First-principles data

V2N (space group P-31m), B trapped at a vacancy of V, B next to 1 N
functional: PBEsol on rescaled r2SCAN geometries
remark: not checked against measurements; the lowest interstitial has a host atom off its site, which may take a high barrier to reach; in the undisturbed crystal it would dissolve less, bind to vacancies more strongly and perhaps move faster
interstitial B–vacancy binding energy without zero-point correction (positive = attractive): 0.47 eV
Eb(B–vacancy) for interstitial B (positive = bound, incl. r²SCAN ZPE): 0.50 eV